First-principles data

At the r2SCAN+rVV10 with HSE06 band edges level, ZrSSe on BiBrTe shows an electron barrier from the lower sheet into the upper of -0.381 eV.